{"compound": "amorphous In-Ga-Zn oxide (In:Ga:Zn = 1:1:4)", "system": "Zn atom (bonded to 4 O; 2.87 Å from the defect) at interstitial H (charge -1; as a hydroxyl; nearest metals Zn at 2.3 Å, Zn at 2.5 Å, Zn at 2.5 Å, Zn at 2.6 Å and Zn at 2.9 Å)", "method": "LAK on r2SCAN geometries", "remark": "such values missed their lab check; a learned potential made the glass; metals trap two of the electrons, and in HSE06 such forms are almost never as stable as charge +1; includes a lasting rearrangement of the glass", "⁶⁷Zn C_Q [MHz]": 18.6}
{"compound": "Ga₂O₃ in the amorphous phase", "system": "O atom (neighbours Ga at 1.90 Å (which has 4 O), Ga at 1.94 Å (4 O), Ga at 1.98 Å (5 O); 1.47 Å from the defect) at an O vacancy (charge +2; the missing O was bonded to 4 Ga; nearest metals Ga at 2.1 Å, Ga at 2.1 Å, Ga at 2.3 Å, Ga at 2.4 Å and Ga at 3.1 Å)", "method": "r2SCAN ΔSCF", "remark": "not checked against measurements; a learned potential made the glass; without the cell's charged background, about 0.2 eV higher per unit of positive charge", "ΔBE(O 1s) relative to the O mean in the defect-free film [eV]": 0.61}
{"compound": "one Si atom on free-standing graphene with a single C vacancy", "method": "r2SCAN+rVV10", "remark": "barely checked against measurements", "energy relative to an adatom on the pristine sheet, at its deepest site [eV]": -8.11}
{"compound": "C", "space_group": "Fd3̄m", "system": "hydrogen in an interstitial position adjacent to a sulfur substitutional (Hᵢ–S_{C}), charge 0, spin 1/2, about Cs symmetry, nucleus: H with 1 S at 1.28 Å, part of the defect, 1.28 Å from the atom with the most spin", "method": "HSE", "weakest principal component of the ¹H hyperfine interaction [MHz]": 3.77, "¹H hyperfine parameter A_2 (principal values ordered by magnitude) [MHz]": -11.3, "largest-magnitude principal value of the ¹H hyperfine tensor [MHz]": -14.3}
{"compound": "OH-bearing amorphous HfO₂ with 6.7 OH per nm²", "system": "recoil ejection of Hf(OH) from the surface, 21.96 eV recoil of Hf(OH) as a whole along the outward surface normal, 5 Hf-O bonds to the surface, Hf 3.64 Å below the highest atom, 1.19 nm² cell, 0 K, single trajectory, departing fragment = kicked atoms plus any ligands still attached, minus any atoms that broke away", "method": "r2SCAN molecular dynamics", "remark": "may be off, as the trajectory didn't conserve energy well; a learned potential made the glass", "total on-site magnetic moment of the departing fragment's atoms at 11.8 fs [μB]": 0.00, "total on-site magnetic moment of the departing fragment's atoms at 23.8 fs [μB]": 0.00, "total on-site magnetic moment of the departing fragment's atoms at 35.8 fs [μB]": 0.00, "total on-site magnetic moment of the departing fragment's atoms at 50.8 fs [μB]": 0.00, "total on-site magnetic moment of the departing fragment's atoms at 65.8 fs [μB]": 0.00, "total on-site magnetic moment of the departing fragment's atoms at 83.31 fs [μB]": 0.00}
{"compound": "Ir(acac)(CO)₂* → Ir(CO)₂* + acac* on Ir(211) with 7.7 O per nm² preadsorbed", "system": "1.82 nm² cell, acac: acetylacetonate", "method": "optB88-vdW//rev-vdW-DF2", "remark": "the same calculation in rev-vdW-DF2 missed its lab check on clean surfaces' barriers; an adsorbed state may be short-lived; it may split as it lands", "activation energy from the adsorbed reactant [eV]": 0.71}
{"compound": "W", "space_group": "Im3̄m", "system": "Sb substituting for W at a ⟨100⟩ edge dislocation, b = ⟨100⟩, line direction ⟨011⟩, slip plane (011), defect spacing of 8.9 Å along the line", "method": "GGA-PBEsol", "nearest-neighbor distance of Sb in the bulk [Å]": 2.79, "Löwdin charge of Sb in the bulk [e]": 0.12}
{"compound": "Zn4SeS3", "space_group": "P-43m", "system": "interstitial H, an ordered alloy", "method": "DD-RSH-CAM", "remark": "a lower state may be missing; this method missed its lab check", "most positive thermodynamically stable charge state [e]": 1, "lower limit of the stable charge states [e]": -1}
{"compound": "a-GaZnO (Ga:Zn = 1:1)", "system": "Ga atom (bonded to 4 O; 3.52 Å from the defect) at an O vacancy holding two H (charge 0; as two H on metals; the missing O was bonded to 2 Ga and 1 Zn; nearest metals Ga at 1.8 Å, Zn at 2.0 Å, Zn at 3.0 Å, Zn at 3.1 Å and Ga at 3.2 Å)", "method": "r²SCAN", "remark": "not checked against measurements; a learned potential made the glass; includes a lasting rearrangement of the glass; with the core hole its sign may differ", "Ga 1s binding energy shift in the initial-state approximation, relative to the Ga mean in the pristine film [eV]": -0.26, "initial-state Ga 1s core-level binding energy shift relative to the same atom in the defect-free structure [eV]": -0.04}
{"compound": "amorphous Ga-Zn oxide (Ga:Zn = 1:2)", "system": "O atom (bonded to 1 Ga and 2 Zn at 1.83 to 2.06 Å), defect-free, quenched sample 5", "method": "HSE06 on r2SCAN geometries", "remark": "such values missed their lab check; a learned potential made the glass", "¹⁷O quadrupolar coupling constant C_Q [MHz]": 4.27}
{"compound": "amorphous In-Ga oxide (In:Ga = 3:1)", "system": "In atom (bonded to 6 O; 3.69 Å from the defect) at interstitial H (charge +1; as a hydroxyl; nearest metals Ga at 2.5 Å, In at 2.5 Å, In at 2.6 Å, In at 2.6 Å and In at 3.1 Å)", "method": "HSE06 on r2SCAN geometries", "remark": "such values missed their lab check, which had only other elements; a learned potential made the glass", "¹¹⁵In quadrupolar coupling constant C_Q [MHz]": 119}
{"compound": "bare Al(111)", "system": "C atom (bonded to O and 2 C) of intact adsorbed hexafluoroacetylacetone (enol), coverage 0.91 per nm²", "method": "r2SCAN ΔSCF on r2SCAN+rVV10 geometries", "remark": "its lab check passed, but had no case like this", "E_B(C 1s) (E_F = 0, calibrated to one experimental line) [eV]": 286.09}
{"compound": "Gd-substituted polar orthorhombic Hf₀.₂₅Zr₀.₇₅O₂ with Gd on 6.25% of cation sites and 1.56% of the O sites vacant to compensate it", "system": "mechanically free, single Zr₂₃Hf₇Gd₂O₆₃ SQS, monodomain, long axis as 1, polarization as 3, sign of P taken from the fluorite reference", "method": "HSE", "remark": "not checked against measurements", "elastic tensor component C44 [GPa]": 85, "elastic tensor component C55 [GPa]": 72, "elastic tensor component C66 [GPa]": 109}
{"compound": "reaction Mo((CH3)3CN)2(N(CH3)2)2* → Mo(CH3C(CH2)(CH3)N)((CH3)3CN)(N(CH3)2)2* + H* on Si-terminated tetragonal MoSi2(112) precovered with 4.8 H per nm²", "system": "in-plane cell area 1.65 nm²", "method": "RPBE//rev-vdW-DF2", "transition-state energy relative to the gas-phase reactant [eV]": 2.34}
{"compound": "3C-GaP", "system": "gallium vacancy adjacent to phosphorus-site sulfur (V_{Ga}–S_{P}), charge -2, atom: P with 3 Ga at 2.31 to 2.32 Å, 2.1 Å from the defect", "method": "HSE06 ΔSCF on r2SCAN geometries", "remark": "such values missed their lab check, which had only other elements; one k-point can split like atoms by about 0.3 eV", "change in phosphorus 2p binding energy from its perfect-crystal value [eV]": -1.43}
{"compound": "In-doped SrHfO₃ perovskite with 1 In on Hf sites and 1 interstitial hydrogen per 8 f.u.", "system": "minimum-energy configuration among those sampled, fully optimized, P1 symmetry, a ≤ b ≤ c in pseudocubic notation, monodomain, clamped-cell response at 0 K", "method": "r2SCAN+rVV10 with PBEsol's Born charges and ε∞", "remark": "this method missed its lab check", "smallest principal component of the static permittivity tensor": 21.9, "intermediate principal static dielectric constant": 25.3, "largest principal zero-frequency dielectric constant": 28.5}
{"compound": "sapphire (aluminium oxide)", "system": "substitutional Bi impurity at the Al site, net spin 1 μB at charge +1 and 0 μB at charge 0", "method": "DD-r2SCAN", "remark": "such values missed their lab check", "E_em^vert (e⁻ capture, initial q = +1) [eV]": 5.00, "Franck-Condon photoionization energy for electron release from charge 0 [eV]": 7.57, "vertical emission energy for radiative hole capture at charge state 0 [eV]": 2.57, "vertical hole photoionization energy of the defect in charge state +1 [eV]": 5.15}
{"compound": "a-InZnO (In:Zn = 1:3)", "system": "O atom (bonded to 1 In and 3 Zn; 3.09 Å from the defect) at interstitial H (charge +1; as a hydroxyl; nearest metals Zn at 2.4 Å, Zn at 2.4 Å, Zn at 2.6 Å, In at 2.6 Å and In at 2.9 Å)", "method": "r²SCAN", "remark": "not checked against measurements; a learned potential made the glass; without the cell's charged background, about 0.2 eV higher per unit of positive charge; with the core hole its sign may differ", "O 1s binding energy shift in the initial-state approximation, relative to the O mean in the pristine film [eV]": 0.04, "initial-state O 1s core-level binding energy shift relative to the same atom in the defect-free structure [eV]": 0.31}
{"compound": "Pd substituting for Al at the (211) twin boundary in θ-CuAl2", "system": "one solute atom per 0.74 nm²", "method": "GGA-PBEsol", "remark": "not checked against measurements", "energy of the solute at its most stable segregation site minus that on a substitutional site in bulk CuAl₂ [eV]": -0.59}
{"compound": "oxidation reaction of SiH(GeH₃)(OH)-GeH₃ (cluster representation of SiGe) at its Si–Ge bond with the aqueous H₂O₂/F⁻ system", "system": "stepwise oxidation by 1 molar preassociated etchant with 3 added explicit waters", "method": "PBE0-D3(BJ)/SMD//B3LYP-D4", "remark": "this method missed its lab check", "Gibbs free energy of the reactant complex relative to the separated reactants at 25 °C [kJ mol⁻¹]": 4.4, "free energy of TS1 (Si–O formation with H transfer) relative to the isolated reactants at 25 °C [kJ mol⁻¹]": 59.1, "relative Gibbs energy of the intermediate adduct (25 °C, separated reactants taken as zero) [kJ mol⁻¹]": 50.3, "ΔG(TS2) vs. separated reactants, Ge–O bond forming, Si–Ge and O–O bonds breaking, 2 H transfers, T = 25 °C [kJ mol⁻¹]": 55.5, "ΔG(separated reactants → product complex) at 25 °C [kJ mol⁻¹]": -425.8}
{"compound": "OsSi", "space_group": "Pm3̄m", "system": "isolated 1.1 nm thick (111) slab, 13-atomic-layer slab with two Si-terminated surfaces", "method": "RPBE on rescaled r2SCAN geometries", "remark": "not checked against measurements", "excess energy with respect to bulk at 0 K with diamond-cubic silicon as the reference for surplus atoms [eV/atom]": 0.182, "excess energy normalized by nominal surface area (T = 0 K, extra atoms referred to diamond-phase Si) [J/m²]": 1.24}
{"compound": "α-quartz SiO₂", "space_group": "P3₂21", "system": "oxygen vacancy adjacent to silicon-site carbon (V_{O}–C_{Si}), spin state with total moment 0 μB for defect charge 0 and 1 μB for defect charge -1, metastable form of the defect at charge -1", "method": "HISS", "remark": "such values missed their lab check", "E(q = 0, R_eq of q = -1) − E(q = 0, R_eq of q = 0) [eV]": 2.23, "Huang–Rhys factor S for relaxation in charge state 0 from the geometry of charge state -1": 77, "1D effective phonon energy ħΩ, charge 0, 0/-1 CCD [meV]": 26, "1D effective phonon energy ħΩ, charge -1, 0/-1 CCD [meV]": 27, "emission linewidth at 0 K for hole capture by the -1 charge state [eV]": 0.67}
{"compound": "acetylacetone (enol) adsorbed on amorphous Ta2O5 with 4.7 OH per nm²", "system": "coverage 0.79 per nm², intact", "method": "r2SCAN+rVV10", "remark": "one small patch, and a learned potential made the glass; the surface is metastable, as it has a lower form", "E_def,surf [eV]": 0.30, "adsorbate deformation energy [eV]": 0.04, "interaction energy between the deformed adsorbate and the deformed surface [eV]": -1.69, "ΔE_c,nl on adsorption (nonlocal dispersion term) [eV]": -0.60}
{"compound": "a bilayer of GaSe-type Ga2SSe (Se-Ga-Ga-S from the bottom) on GaSe with its upper layer shifted 5/12 of the cell's long diagonal from AbbA AbbA stacking", "system": "sites lettered from the bottom, anions in capitals, strained to a common lattice, AbbA BccB is at 1/3", "method": "r2SCAN+rVV10", "remark": "not checked against measurements", "energy difference ΔE from the AbbA BccB stacking order [meV per unit cell]": 7.23, "distance from the top atomic plane of the lower layer to the bottom atomic plane of the upper layer [Å]": 3.381, "potential step (top vacuum minus bottom vacuum) [mV]": -233.4}